Crystal, Space group, Case, Functional, Remark, O 1s core-level shift (CLS) referenced to the ideal bulk crystal [eV]
α-Al2O3, R-3c, "La on Al's site next to Y on Al's site, charge 0, atom: O with 4 Al at 1.89 to 2.14 Å and 1 La at 2.84 Å, 2.8 Å from the defect", HSE06 ΔSCF on r²SCAN geometries, such values missed their lab check, 0.09